a collision-limit estimate on CCSD(T)//PBE0-D3(BJ) run on the gas-phase reaction GeFCl3 → GeFCl2 + Cl (remark: not checked against measurements) finished: log10(k∞,max/s⁻¹) at 200 °C = -24.3, log10(k∞,max/s⁻¹) at 300 °C = -17.0, log10(k∞,max/s⁻¹) at 400 °C = -11.9
rev-vdW-DF2 run on N2H4 on O-precovered Mo(110) (half monolayer, threefold hollows, 2×1 periodicity), molecular adsorption, coverage 0.89 nm⁻² finished: closest bonding distance of adsorbate N to surface Mo = 2.30 Å
RPBE//rev-vdW-DF2 run on HI_ads → H_ads + I_ads on TaSi2(10-12), Si-terminated (remark: not checked against measurements; the surface itself rearranges) finished: ΔE_r (each adsorbed species calculated separately) = -1.26 eV
rev-vdW-DF2 run on CH2CH2CHC/Ru(0001) (remark: this method missed its lab check) finished: reaction energy of formation from gaseous CH4 and gaseous H2 = 2.72 eV
PBEsol run on cerium-doped Hf0.5Zr0.5O2 in the polar Pca2_1 phase, Ce on 6.25% of cation sites, (001) thin film, in-plane biaxial strain -1%, one Hf15Zr15Ce2O64 quasirandom supercell, homogeneous ferroelectric switching along the Pbcm path in which O²⁻ penetrates the cation planes (remark: not checked against measurements) finished: transition-state energy for polarization switching, relative to the initial polar state = 143.9 meV per formula unit, total energy change on polarization reversal with the dopant configuration frozen = -0.1 meV per formula unit, switched charge density along c divided by two (P_s) = 68.3 μC cm⁻²
HSE06 on r²SCAN geometries run on amorphous Ga-Zn oxide (Ga:Zn = 5:1), O atom (bonded to 3 Ga; 3.86 Å from the defect) at interstitial H (charge -1; as H on metal; nearest metals Zn at 1.7 Å, Ga at 1.7 Å, Zn at 3.1 Å, Ga at 3.2 Å and Zn at 3.2 Å) (remark: such values missed their lab check; a learned potential made the glass; usually not the lowest form at this charge; includes a lasting rearrangement of the glass) finished: oxygen-17 quadrupolar coupling C_Q = 3.14 MHz
optB88-vdW//rev-vdW-DF2 run on reaction Cu(hfac)(vtms)* → Cu(hfac)* + vtms* on Al-terminated θ-CuAl2(001) precovered with 15.9 Al per nm², 1.83 nm² cell, hfac: hexafluoroacetylacetonate, vtms: vinyltrimethylsilane, SiC5H12 (remark: the same calculation in rev-vdW-DF2 missed its lab check on clean surfaces' barriers; the surface itself rearranges; only an estimate, as no saddle converged; the clean surface's value is doubtful; further bonds break past the saddle; it binds differently on the clean surface) finished: ΔE_TS relative to the clean surface (gas-phase reference for both) = -0.23 eV
PBE0-D3(BJ) on r²SCAN+rVV10 geometries run on methylated silica glass (SiCOH) with equal numbers of methyl groups and Si atoms (simulation cell Si22C22O33H66), reaction Si-CH3 + HF → Si-F + CH4 of one molecule with one Si-CH3 bond, one typical bond, r = 1.84 Å, θ(Si–C–X) = 110°/111°/112°, nearest neighbors of attacked Si: 3 O and 1 C, of leaving C: 3 H and 1 Si (remark: not checked against measurements; the glass is a bond-switching model) finished: pre-reaction complex (PRC) formation energy from the free gas molecule and the empty glass host = -0.42 eV
ωB97M-V//r²SCAN+rVV10 run on CF2 on bare tetragonal rutile TiO2(110), molecular adsorption, coverage 0.87 nm⁻² (remark: not checked against measurements; depends on the slab's thickness) finished: adsorption energy (negative if bound) = -1.43 eV
transition-state theory on rev-vdW-DF2//r²SCAN+rVV10 run on amorphous Si3N4 with 4.3 NH2 and 4.3 NH per nm², reaction [C5H7O2]* + Mo(cht)(CO)3 → [C5H7O2]Mo(cht)(CO)2* + CO (Mo(cht)(CO)3 = tricarbonyl(cycloheptatriene)molybdenum) at a full inhibitor layer of acetylacetone (enol) (bound by Hacac + NH2* → C5H7O2* + NH3; 3.4 per nm²), less one molecule per cell,, 1.16 nm² cell, gas at 10 Pa (remark: not checked against measurements; an unconfirmed saddle; its edge-sharing tetrahedra may be unusually reactive; one patch of a glass that a learned potential made; the slab has a lower form; with estimated vibrations) finished: log10 of the net turnover frequency in s⁻¹ at 150 °C, neglecting competing reactions = -11.2, log10 of the net turnover frequency in s⁻¹ at 250 °C, neglecting competing reactions = -9.2, log10 of the net turnover frequency in s⁻¹ at 350 °C, neglecting competing reactions = -7.8
ωB97M-V//ωB97X-D3(BJ) run on gaseous Sb(OMe)2, name: dimethoxoantimony finished: proportion of Sb 5p character in the vertically ionised molecular orbital = 84 %, proportion of O 2p character in the vertically ionised molecular orbital = 12 %, √⟨r²⟩ of the orbital emptied upon vertical ionization = 1.8 Å
r²SCAN + Landauer transport run on Al-rich anti-phase boundary on the (1 0 0) plane with translation vector 1/2[1 -1 1] in NiAl (CsCl structure) (remark: this method missed its lab check on pure metals' clean boundaries) finished: specific resistance = 0.557 fΩ m², mean electron reflectance = 35.4 %, Landauer–Büttiker conductance per unit area = 0.6365 ×10¹⁵ S/m²
rev-vdW-DF2 run on O_Sc in ScSi(010) (Sc termination, depth 4.8 Å), axes c < a < b, O relaxes off the site finished: perpendicular height of oxygen measured from the outermost atoms of the clean surface = -4.07 Å, Δr(O) relative to the lattice site = 2.22 Å, shortest d(O–Si) = 1.91 Å, shortest d(O–Sc) = 2.09 Å, atoms-in-molecules (AIM) charge of oxygen = -1.43 e, greatest distance moved by a host atom = 0.41 Å
r²SCAN+rVV10//rev-vdW-DF2 run on elementary step CH3CNCH* → CH3CNC* + H* on the Ni-terminated (100) surface of δ-Ni2Si (axes b < a < c) (remark: not checked against measurements) finished: ΔE_r (each adsorbed species calculated separately) = -0.01 eV
PBEsol ΔSCF on r²SCAN+rVV10 geometries run on amorphous Al2O3 with 7.2 OH groups/nm², F atom (bonded to Hf; one of 3 alike) of intact adsorbed HfF4, at a coverage of 0.90/nm² (remark: not checked against measurements; one small patch, and a learned potential made the glass; the surface is metastable, as it has a lower form; a bond of the surface opens) finished: F 1s BE shift (reference: F attached to Hf in HfF4 vapor) = -3.45 eV
TASK run on S phase (MgCuAl2) (remark: not checked against measurements) finished: Sharvin conductance per unit area through the (001) plane = 0.677 ×10¹⁵ S/m², Sharvin conductance per unit area through the (100) plane = 0.600 ×10¹⁵ S/m², Sharvin conductance per unit area through the (010) plane = 0.487 ×10¹⁵ S/m², Sharvin conductance per unit area through the (110) plane = 0.598 ×10¹⁵ S/m², Sharvin conductance per unit area through the (101) plane = 0.652 ×10¹⁵ S/m², Sharvin conductance per unit area through the (011) plane = 0.641 ×10¹⁵ S/m²
PBEsol run on perovskite SrTiO3/BaTiO3 (001) superlattice, 1 and 3 cation planes in turn, stress-free, space group Cm, pseudocubic axes a ≤ b (remark: the same calculation in r2SCAN+rVV10 missed its lab check; the cell is polar, so this may be a frozen ferroelectric's response; omits the quantum motion that keeps real SrTiO3 non-polar) finished: frequency of the soft mode polarized along a = 143 1/cm, ω_soft (E ∥ b) = 143 1/cm, soft phonon frequency for polarization along c = 145 1/cm, soft-mode share of the a-axis lattice permittivity = 0.26, Δε_soft/ε_ion along b = 0.26, soft-mode fraction of the ionic dielectric constant along c = 0.15
PBEsol run on vacancy-compensated Mg-doped wurtzite GaN (Mg on 12.5% of cation sites, vacancies on 4.17% of N sites), stress-free, one Ga42Mg6N46 SQS, homogeneous ferroelectric reversal along the path through the layered-hexagonal nonpolar reference (remark: not checked against measurements) finished: transition-state energy for polarization switching, relative to the initial polar state = 341.3 meV per formula unit, total energy change on polarization reversal with the dopant configuration frozen = 7.7 meV per formula unit
r²SCAN+rVV10 run on N2H4 on trimethylsilylated α-cristobalite SiO2(101) (2.4 OSiMe3 and 2.4 OH per nm²), molecular adsorption, coverage 0.61 nm⁻² (remark: one of several forms of this termination) finished: shortest hydrogen bond donated by surface O-H groups, H···N distance = 1.64 Å, largest-magnitude change in N-N bond length on adsorption (signed) = 0.007 Å, largest N-H bond length change upon adsorption = 0.004 Å
scalar-relativistic r²SCAN run on isolated neutral C–La atom pair, minimum-energy electronic state among those found finished: highest occupied molecular orbital (HOMO) energy at r = 0.15 Å = -1.77 eV, highest occupied molecular orbital (HOMO) energy at r = 0.2 Å = -1.95 eV, highest occupied molecular orbital (HOMO) energy at r = 0.25 Å = -1.57 eV, highest occupied molecular orbital (HOMO) energy at r = 0.3 Å = -3.26 eV, highest occupied molecular orbital (HOMO) energy at r = 0.35 Å = -1.26 eV, highest occupied molecular orbital (HOMO) energy at r = 0.4 Å = -2.69 eV
harmonic transition-state theory on optB88-vdW//rev-vdW-DF2 run on reaction IrCp(CO)2* → IrCp(CO)* + CO* on Si-terminated IrSi(011) (axes b < a < c) (remark: the same calculation in rev-vdW-DF2 missed its lab check on barriers) finished: decadic logarithm of the forward rate coefficient in s⁻¹ at 200 °C = 13.0, decadic logarithm of the forward rate coefficient in s⁻¹ at 300 °C = 13.1, decadic logarithm of the forward rate coefficient in s⁻¹ at 400 °C = 13.1, log10 of the site-normalized backward rate constant in s⁻¹ at unit coverages, 300 °C = 10.0, log10 of the fraction of gas-phase collisions with the surface that lead to reaction at 300 °C = 0.0
r²SCAN+rVV10 run on wurtzite AlN co-doped with Be on 8.33% of cation sites and O on 8.33% of anion sites, stress-free, Al44Be4N44O4 SQS supercell, one configuration finished: ε_⊥(0) relative to c at fixed strain = 7.87, static dielectric constant along c at fixed strain = 9.16
harmonic transition-state theory on r²SCAN+rVV10//rev-vdW-DF2 run on the reaction NO* → N* + O* on Si-terminated Mo5Si3(110) (remark: the same calculation in rev-vdW-DF2 missed its lab check on barriers) finished: decadic logarithm of the forward rate coefficient in s⁻¹ at 200 °C = 9.5, decadic logarithm of the forward rate coefficient in s⁻¹ at 300 °C = 10.2, decadic logarithm of the forward rate coefficient in s⁻¹ at 400 °C = 10.7, log10 of the site-normalized backward rate constant in s⁻¹ at unit coverages, 300 °C = -15.0
r²SCAN run on NiSi (Pnma), silicon self-interstitial (Si(i)) (remark: not checked against measurements; its lowest form is Si on Ni's site plus Ni interstitial) finished: migration volume ΔV_m along [010] = -0.2 Å3, Vineyard attempt frequency along b = 26 THz, modulus of the imaginary phonon frequency at the saddle-point configuration, jump along [010] = 3.1 THz
r²SCAN on r²SCAN+rVV10 geometries run on clean amorphous InGaZnO4, C atom (bonded to H and 2 O) of intact adsorbed HCOOH, at a coverage of 0.86/nm² (remark: one small patch, and a learned potential made the glass; at best metastable, as a reacted form is lower; less sure, as electrons probably drifted into a level that the hole pulls down) finished: final-state Bader charge of C, including the core-hole charge = 0.47 e, extra electrons in the adsorbate's Bader volumes with the core hole relative to the ground state (overestimate of charge transfer) = 0.45
r²SCAN-D4//ωB97X-D3(BJ) run on the gas-phase ion-pair formation e⁻ + ZrCl(OH)2 → ZrCl(OH)⁺ + OH⁻ + e⁻ (remark: not checked against measurements) finished: thermodynamic threshold (T = 0 K) = 10.64 eV
r²SCAN run on H at an interstitial site in amorphous In-Ga-Zn oxide (In:Ga:Zn = 2:2:1 at. ratio), realization no. 5 of the 168-atom cell (remark: a learned potential made the glass; not checked against measurements; the RPA puts such levels lower in energy) finished: +1/-1 charge-state transition level measured downward from the CBM (each charge at its preferred site, non-hydride configurations excluded at -1) = -0.98 eV
r²SCAN+rVV10//rev-vdW-DF2 run on reaction Al(CH3CH(CH2)CH3)3* → Al(CH3CH(CH2)CH3)2* + CH3CH(CH2)CH3* on Al-terminated RuAl(100) (remark: the same calculation in rev-vdW-DF2 missed its lab check) finished: activation barrier relative to the adsorbed reactant = 0.85 eV, transition-state energy referenced to the vapor-phase reactant = -0.82 eV
r²SCAN+rVV10 run on freestanding (111)-oriented monoclinic ZrO2 (P21/c) thin film with a thickness of 5 cation layers, 1 × (O → 2 Cl) per face per cell, cell area 49 Å² (remark: not checked against measurements; the k-mesh can miss a band edge) finished: depth of the bulk conduction band minimum below the higher of the two surface vacuum levels = 4.43 eV, E_vac − E_CBM(bulk) at the face with the lower vacuum level = 4.06 eV
transition-state theory on HSE06-D3(BJ)//r²SCAN+rVV10 run on clean Si(111)-2×2 with adatoms, reaction H2O(g) → OH* + H* (dissociative adsorption; OH goes to the Si adatom and H to the Si rest atom) at an adatom and the nearest rest atom (bare Si and bare Si), 1.54 nm² supercell (remark: r2SCAN+rVV10 missed its lab check on barriers) finished: log_10 r for barrier crossing from the gas phase (r in s⁻¹ per unoccupied site, p = 1 Torr, T = 400 °C) = 3.8, log_10 r for barrier crossing from the gas phase (r in s⁻¹ per unoccupied site, p = 1 Torr, T = 600 °C) = 3.4, log_10 r for barrier crossing from the gas phase (r in s⁻¹ per unoccupied site, p = 1 Torr, T = 800 °C) = 3.3, log_10 r for barrier crossing from the gas phase (r in s⁻¹ per unoccupied site, p = 1 Torr, T = 1000 °C) = 3.2, log10 k for the surface reaction of the adsorbed reactant (k in s⁻¹, 400 °C) = 10.8, log10 k for the surface reaction of the adsorbed reactant (k in s⁻¹, 600 °C) = 10.9
r²SCAN-D4//PBE0-D3(BJ) run on the gas-phase reaction HfCp(OiPr)3 → HfCp(OH)(OiPr)2 + propene (remark: not checked against measurements) finished: reaction enthalpy at 298 K = 74.3 kJ/mol
HSE06 on r²SCAN geometries run on amorphous In-Ga-Zn-O (In:Ga:Zn = 1:3:2), O atom (bonded to 2 Ga and 1 Zn at 1.83 to 2.02 Å) (the higher in coupling of 2 such), quenched structure 5, no defects (remark: such values missed their lab check; a learned potential made the glass) finished: oxygen-17 quadrupolar coupling C_Q = 6.25 MHz